DFT results

Formula  System  Functional  Remark  O K-edge absorption onset at a cross section of 0.25 Mb [eV]  Centroid energy of the O K-edge absorption spectrum between 528 and 548 eV [eV]  O K-edge NEXAFS peak position (1st of 3) [eV]  O K-edge NEXAFS peak energy (2nd peak out of 3) [eV]  O K-edge absorption peak energy (3rd of 3 peaks) [eV]
amorphous In-Ga-Zn-O (In:Ga:Zn = 5:1:3)  O atom (neighbours Zn at 2.02 Å (which has 5 O), In at 2.03 Å (5 O), In at 2.05 Å (6 O)), sample 5, generated by quenching, no defect introduced, smeared by 1 eV, energy axis anchored to the peak position measured for ZnO  r2SCAN with half a core hole  such values missed their lab check; a learned potential made the glass  531.28  538.36  533.2  536.5  539.2